Calculations on an AlAs$_{4}$Ga$_{3}$(010) slab (Cm) (8.1 Å thick film) with PBE+D3(BJ) yield an electron affinity of 3.85 eV.
Calculations on a sheet of GeMgO$_{6}$Si$_{2}$ (R3) (2-layer-thick film) with HSE06@PBE (remark: doubtful) yield an ionisation energy of 4.14 eV.
With r2SCAN meta-GGA, we obtain for a neutral missing O atom in hafnia (P4$_{2}$/nmc) (24-atom simulation cell, Hf-rich chemical potentials) a formation energy of 0.91 eV.
Calculations on the (111) surface of IrSn2 (Fm-3m) (14.7 Å film) with r2SCAN meta-GGA yield an E$_{vac}$ − E$_{F}$ of 4.46 eV.
Calculations on In on the Ge site (site 2 of 3) in Ge$_{3}$N$_{8}$Si$_{3}$ (Pm) (1 out of 6) with HSE06 hybrid DFT yield a calculated largest gap near E$_{F}$ of 3.609 eV and a calculated energy gap between occupied and unoccupied states of 0.000 eV.
With DFT (PBE), we obtain for AgLiMg$_{2}$ (Fm$\bar{3}$m) a mean atomic volume of 18.6 Å³ per atom.
With PBE+D3(BJ), we obtain for a sheet of 3R-CNb$_{2}$S$_{2}$ (2-layer-thick film) a cleaving energy of 0.62 J/m^2.
With DFT (PBEsol), we obtain for a CHfN$_{2}$Zr$_{2}$(10$\bar{1}$0) slab (P$\bar{3}$m1) (8.4 Å thick film) a mean nearest-neighbour (NN) spacing of 2.137 Å, a slab thickness between the outermost nuclei of 7.109 Å and a minimum atomic pair distance r$_{min}$ of 2.016 Å.
Calculations on a neutral missing Ge atom in Ge$_{3}$Ti$_{5}$ (P6$_{3}$/mcm) (calculated in a cell of 32 atoms) with DFT (PBE) yield an average DOS within approximately ±0.4 eV of the Fermi level of 0.843 states/eV per atom.
Calculations on Ni substituting for Co in CoFe (P-3m1) (under +1.5% of biaxial strain in the (0001) plane, 25% Ni) with DFT (PBEsol) (remark: not the ground state; doubtful: the cell may not be fully relaxed) yield a length of lattice vector c of 7.729 Å, a mean dopant–neighbour distance over the 12 closest atoms of 2.470 Å and a per-atom volume change ΔV/V$_{0}$ of 0.645 %.
With rSCAN, we obtain for Mg2TiGeO6 (R3) a calculated largest gap near E$_{F}$ of 3.708 eV and a calculated energy gap between occupied and unoccupied states of 3.708 eV.
Calculations on Al$_{3}$Rh$_{2}$Ru (P$\bar{3}$m1) with DFT (PBE) yield a mean atomic volume of 13.5 Å³ per atom.